Computed values

crystal, method, remark, log10(k_f/s⁻¹) at 200 °C, log10(k_f/s⁻¹) at 300 °C, log10(k_f/s⁻¹) at 400 °C, "log10 k_b (s⁻¹ per site, unit coverages) at 300 °C"
CHNH2* → NH2* + CH* on the Si-terminated HfSi(210) surface (b < c < a), harmonic transition-state theory on optB88-vdW//rev-vdW-DF2, the same calculation in rev-vdW-DF2 missed its lab check on barriers, 5.4, 6.9, 7.9, 2.6